Calculated properties

* BeS2 [No. 66]: GGA-PBEsol hole conductivity effective mass (directional harmonic mean) 0.237 m₀
* AlGaInP3 [No. 156], biaxially strained by +2% in the (0001) plane, cell otherwise fixed: GGA-PBEsol hole conductivity effective mass (directional harmonic mean) 0.207 m₀, energy relative to the unstrained structure 9.638 meV per atom, direction-averaged in-plane stress σip (positive for tension) 3.452 GPa
* ordered Sc0.8In0.2N [No. 71], +2.4% axial strain along [001] at fixed cross-section: DFT-LDA hole conductivity effective mass (directional harmonic mean) 0.455 m₀, energy relative to the unstrained structure 7.462 meV per atom, uniaxial stress (+ tensile, − compressive) 9.351 GPa
* BeHgCdTe3 [No. 156], +1.5% axial strain along [1-100] at fixed cross-section: GGA-PBE hole conductivity effective mass (directional harmonic mean) 0.120 m₀, energy relative to the unstrained structure 1.178 meV per atom, uniaxial stress (+ tensile, − compressive) 0.858 GPa
* ZrHfSi2O8 [No. 6]: r²SCAN (remark: doubtful) hole conductivity effective mass (directional harmonic mean) 3.163 m₀
* ZnMgGe2O6 [No. 146]: r²SCAN hole conductivity effective mass (directional harmonic mean) 2.279 m₀, VRH shear modulus G 88.56 GPa, Young's modulus (Voigt–Reuss–Hill average) 229.8 GPa, C11 380.8 GPa, C12 155.4 GPa
* GeSi2N4 [No. 9], uniaxially strained by +0.5% along [010]: GGA-PBE (remark: doubtful) hole conductivity effective mass (directional harmonic mean) 1.367 m₀
* Mg2NaKAs2 [No. 99], +1.5% (100) biaxial strain: GGA-PBE hole conductivity effective mass (directional harmonic mean) 0.275 m₀, energy relative to the unstrained structure 2.159 meV per atom, direction-averaged in-plane stress σip (positive for tension) 0.897 GPa
* Y3BiO4Se2 [Amm2]: r²SCAN+rVV10 hole conductivity effective mass (directional harmonic mean) 0.642 m₀
* TaLaO4 [No. 36], under +4.5% shear between [100] and [010]: GGA-PBEsol (remark: doubtful: two programs disagree under PBEsol) hole conductivity effective mass (directional harmonic mean) 2.792 m₀
* SnMg2SiN4 [No. 82], uniaxially strained by +0.8% along [001]: DFT-LDA hole conductivity effective mass (directional harmonic mean) 1.095 m₀, energy relative to the unstrained structure 0.200 meV per atom, uniaxial stress (+ tensile, − compressive) 0.718 GPa
* SnGeSe2 [Pmc21], -2% uniaxial strain along [100]: rev-vdW-DF2 hole conductivity effective mass (directional harmonic mean) 0.357 m₀, energy relative to the unstrained structure 1.524 meV per atom, uniaxial stress (+ tensile, − compressive) -0.961 GPa
* La2Ti2O7 [Fd-3m], on the lattice of La2Zr2O7: GGA-PBE (remark: doubtful) hole conductivity effective mass (directional harmonic mean) 1.416 m₀
* YInSc2N4 [No. 65]: GGA-PBE (remark: doubtful) hole conductivity effective mass (directional harmonic mean) 0.423 m₀
* Al4NPAs2 [No. 8]: r²SCAN+rVV10 hole conductivity effective mass (directional harmonic mean) 0.372 m₀
* TaYO4 [No. 4], +2.4% (001) biaxial strain: GGA-PBEsol (remark: doubtful) hole conductivity effective mass (directional harmonic mean) 2.551 m₀
* Cu2AlGaO4 [P-3m1]: GGA-PBE (remark: doubtful) hole conductivity effective mass (directional harmonic mean) 4.285 m₀
* Sc2Se2Te, ultrathin sheet: PBE+SOC hole conductivity effective mass (directional harmonic mean) 0.160 m₀
* ordered AlAs0.5Sb0.5 [No. 156]: SCAN hole conductivity effective mass (directional harmonic mean) 0.269 m₀
* ordered GaTe0.5Se0.5 [No. 156]: rev-vdW-DF2 (remark: doubtful: the gap is so narrow that the bands may be inverted) hole conductivity effective mass (directional harmonic mean) 0.193 m₀
* Ga2AlSb3 [P3m1]: r²SCAN hole conductivity effective mass (directional harmonic mean) 0.104 m₀
* CeSrO3 [No. 156]: PW91 hole conductivity effective mass (directional harmonic mean) 3.118 m₀
* AlGaS3 [No. 9], +1.5% (001) biaxial strain: GLLB-SC (remark: doubtful) hole conductivity effective mass (directional harmonic mean) 1.229 m₀
* GeSb2S4 [No. 160]: r²SCAN+rVV10 (remark: doubtful: the gap is so narrow that the bands may be inverted) hole conductivity effective mass (directional harmonic mean) 1.426 m₀